Calculated properties

## P out-diffusion at the Si-terminated hex-MoSi₂(101̄1) surface, 1.4 P atoms/nm², from its most stable site up to 2.15 Å deep to that on the surface
BEEF-vdW on rescaled rev-vdW-DF2 geometries results
remark: not checked against measurements; a host atom moved far off its site; metastable, as a structure with a displaced host atom lies over 1 eV lower; the saddle leads to a state with a displaced host atom
Ea (overall, without ZPE): 0.71 eV

## hydroxylated monoclinic HfO₂(1̄11) with 2.3×10¹⁴ cm⁻² terminal and 2.3×10¹⁴ cm⁻² bridging OH groups, reaction O-H* + TaCl5 → O-TaCl4* + HCl (first ligand exchange), 1.31 nm² cell
RPBE//r²SCAN+rVV10 results
remark: r2SCAN+rVV10 missed its lab check on barriers; other bonds change too; the path ends above the lowest product, and the step's own rise may be far lower; the saddle may be that of another motion
overall energy barrier including desorption (largest rise from any state to a later one): 1.24 eV

## outward diffusion of H at the Si-terminated PtSi(011) surface, axes b < a < c, the most weakly bound atom of an adsorbed layer of 10.1 H atoms/nm² (8 per cell), with the others left on the surface, from its most stable site 2.37 to 4.73 Å deep to that up to 2.37 Å deep
RPBE on rescaled rev-vdW-DF2 geometries results
remark: not checked against measurements
Ea (overall, without ZPE): 0.25 eV

## α-cristobalite SiO₂(101) with a single-silanol density of 4.9 nm⁻², reaction O-Sc(C5H5)2* + H2O → O-Sc(C5H5)(OH)* + CpH (co-reactant's ligand exchange; following O-H* + ScCp3 → O-Sc(C5H5)2* + CpH; the grafted Sc is bonded to one O and one OH of the surface), 1.63 nm² cell
rev-vdW-DF2//r²SCAN+rVV10 results
remark: r2SCAN+rVV10 missed its lab check on barriers; the path ends above the lowest product, and the step's own rise may be far lower
overall energy barrier including desorption (largest rise from any state to a subsequent one): 1.28 eV

## amorphous AlF₃, ligand transfer F* + Zn(C2H5)2 → C2H5* + ZnF(C2H5), which hands C2H5 to a top Al atom (originally bonded to 5 F), 1.39 nm² cell
rev-vdW-DF2//r²SCAN+rVV10 results
remark: r2SCAN+rVV10 missed its lab check on barriers; a lower path may exist; a more strongly bound state lies off this path; one site of one small amorphous model; the barrier may be largely the molecule's release from another site; the saddle may be that of another motion
overall barrier including desorption (largest rise from any state to a later one): 1.32 eV

## (0001) surface of β-Si₃N₄ covered with NH₂ (6.0 nm⁻²) and NH (6.0 nm⁻²), reaction N-H* + As(NMe2)3 → N-As(NMe2)2* + HNMe2 (first ligand exchange), 1.50 nm² cell
HSE06-D3(BJ)//r²SCAN+rVV10 with a ωB97M-V cluster correction results
remark: r2SCAN+rVV10 missed its lab check on barriers; includes a rearrangement after desorption
overall energy barrier including desorption (largest rise from any state to a subsequent one): 1.48 eV

## hydroxylated wurtzite ZnO(101̄0) with 3.0 terminal OH, 3.0 bridging OH and 3.0 H₂O per nm², reaction O-H* + SiCl4 → O-SiCl3* + HCl (first ligand exchange), 1.34 nm² cell
r²SCAN+rVV10 results
remark: this method missed its lab check on barriers; a barrierless path may exist; a higher saddle may lie on the way; a lower path may exist; a surface atom is also pulled from its site; the path ends above the lowest product, and the step's own rise may be far lower; the saddle covers only part of the step
overall energy barrier including desorption (largest rise from any state to a later one): 1.92 eV

## (110) RuAl with 1.0 Br nm⁻² on its terrace, etch step *RuBr + *Br → RuBr2(g) (the Ru is an adatom, and takes Br from the terrace), 1.00 nm² cell
r²SCAN+rVV10 results
remark: not checked against measurements; a higher saddle may lie on the way; r2SCAN+rVV10's magnetism here may be an artefact; the open-shell product is less sure
overall barrier including desorption (largest rise from any state to a later one): 5.04 eV

## O diffusion toward the bulk at the Ti(0001) surface, 1.9 O atoms/nm², from its most stable site up to 2.15 Å deep to that 2.15 to 4.3 Å deep
BEEF-vdW on rescaled rev-vdW-DF2 geometries results
remark: the same calculation in rev-vdW-DF2 missed its lab check; magnetic, but relaxed without spin; a lower route may have been missed
Ea (overall, without ZPE): 1.41 eV

## outward S diffusion at Pd(111), 1.7 S atoms/nm², from its most stable site up to 2.15 Å deep to that on the surface
rev-vdW-DF2 results
remark: not checked against measurements; a host atom moved far off its site
Ea (overall, without ZPE): 0.41 eV
zero-point energy (ZPE) contribution to the activation barrier: -0.02 eV
preexponential factor A at 300 °C: 5.8e+12 s⁻¹

## H diffusion into the Al-terminated γ-TiAl(110) surface, indices of the four-atom cell, 1.5 H atoms/nm², from its most stable site up to 2.15 Å deep to that 2.15 to 5 Å deep
RPBE on rescaled rev-vdW-DF2 geometries results
remark: not checked against measurements
Ea (overall, without ZPE): 0.44 eV

## N diffusion toward the bulk at the Mo(100) surface, 1.3 N atoms/nm², from its most stable site on the surface to that up to 2.15 Å deep
BEEF-vdW on rescaled rev-vdW-DF2 geometries results
remark: the same calculation in rev-vdW-DF2 missed its lab check; run without spin, though it may be magnetic
Ea (overall, without ZPE): 3.87 eV

## GaF3(01-12) at its fivefold site, ligand transfer F* + B(CH3)3 → CH3* + BF(CH3)2, which hands CH3 to a top Ga atom (originally bonded to 5 F), 2.01 nm² cell
RPBE//r²SCAN+rVV10 results
remark: r2SCAN+rVV10 missed its lab check on barriers; a lower path may exist; a more strongly bound state lies off this path
overall barrier including desorption (largest rise from any state to a later one): 0.67 eV

## amorphous Si₂N₂O with NH₂, OH and NH surface densities of 1.7, 3.4 and 3.4 nm⁻², respectively, etch step (*O)SiF3 + HCl(g) → *OH + SiClF3(g) (HCl breaking the last Si-O back bond; once the site has reacted with 2 HF; the site also has a dative bond to *NH2), at the Si that starts bonded to F at 1.64, F at 1.64, F at 1.67, N at 1.75 and O at 1.77 Å, whose 1.77 Å bond breaks, 1.18 nm² cell
HSE06-D3(BJ)//r²SCAN+rVV10 results
remark: r2SCAN+rVV10 missed its lab check on barriers; a higher saddle may lie on the way; a proton is already shared or passed in the adsorbed state; includes a rearrangement after desorption; its edge-sharing tetrahedra may be unusually reactive; one patch of a glass that a learned potential made; one site of one small amorphous model; other bonds change too; the reference surface relaxed to a lower form; the surface is metastable, as it has a lower form
overall energy barrier (largest increase from any state to a subsequent one, including desorption): 2.99 eV

## S diffusion toward the bulk at the Ru(101̄1) surface, 1.5 S atoms/nm², from its most stable site on the surface to that 2.15 to 4.3 Å deep
r²SCAN+rVV10 on rescaled rev-vdW-DF2 geometries results
remark: not checked against measurements; the saddle leads to a state with a displaced host atom
Ea (overall, without ZPE): 6.29 eV

## Ta(110) with 0.8 F/nm² on the terrace, etch step *TaF2 + *F → TaF3(g) (the Ta is an adatom, and takes F from the terrace), 1.23 nm² cell
rev-vdW-DF2//r²SCAN+rVV10 results
remark: not checked against measurements; a structure isn't fully relaxed
overall barrier including desorption (largest rise from any state to a later one): 4.02 eV